## AlGaIn₂P₃Sb (Pmm2)
DFT (PBEsol) results
energy of mixing ΔE_mix (reference states: Ga₃AlP₃Sb and In₃AlP₃Sb, both in space group Pmm2): 6.279 meV per atom

## Al₂GaIn₅P₆Sb₂ (Fmm2)
DFT (r2SCAN) results
energy of mixing ΔE_mix (reference states: Ga₃AlP₃Sb and In₃AlP₃Sb, both in space group Pmm2): 3.177 meV per atom